DFT results

## LiNbPtZn [#216]
r²SCAN results
bulk modulus K: 162 GPa

## ScV2B6 [#191], ordered, space group P6/mmm, 50% unlike pairs
OFR2 results
volume: 8.4 A^3/atom